First-principles data

Calculations on Ti on Ni's site in NiSi2 (Fm-3m) with r2SCAN + defect scattering theory (remark: not checked against measurements; the real crystal may never be dilute in its defects) yield a Δρ_0/c in the dilute limit of 27.8 μΩ cm per at.%. Calculations on Mg replacing Al in Al3Nb (I4/mmm) (Al on 4d in the ideal crystal, tetragonal D0_22 polymorph) with LAK + defect scattering theory (remark: not checked against measurements; only the initial slope, as a whole at.% may add far less; may not be converged with the cell's size) yield a Δρ_0,avg/c in the dilute limit of 22.9 μΩ cm per at.%. With PBEsol + defect scattering theory, we obtain for off-center B on Rh's site in Rh (Fm-3m) a Δρ_0/c in the dilute limit of 3.62 μΩ cm per at.%. With RPBE + defect scattering theory, we obtain for Ta on Nb's site in Nb (Im-3m) (remark: spin-orbit coupling would change it) a Δρ_0/c in the dilute limit of 0.162 μΩ cm per at.%. With r2SCAN + defect scattering theory, we obtain for off-center H on Si's site in WSi2 (I4/mmm) (remark: not checked against measurements; only the initial slope, as a whole at.% may add far less; may not be converged with the cell's size) a Δρ_0,avg/c in the dilute limit of 97.3 μΩ cm per at.%, a dilute-limit defect resistivity per at.% for current along a of 98.4 μΩ cm per at.% and an out-of-plane (c-axis) residual resistivity per at.%, dilute limit of 95.1 μΩ cm per at.%. With RPBE + defect scattering theory, we obtain for Cl replacing Si in RuSi (Pm-3m) (remark: not checked against measurements; may not be converged with the cell's size) a Δρ_0/c in the dilute limit of 18.9 μΩ cm per at.%. With LAK + defect scattering theory, we obtain for Si replacing Al in Al3Zr (I4/mmm) (Al 4d site, D0_23 structure) (remark: not checked against measurements) a Δρ_0,avg/c in the dilute limit of 2.32 μΩ cm per at.%. Calculations on an Al-on-Zr antisite in Zr3Al (Pm-3m) with RPBE + defect scattering theory (remark: not checked against measurements) yield a Δρ_0/c in the dilute limit of 32.4 μΩ cm per at.%.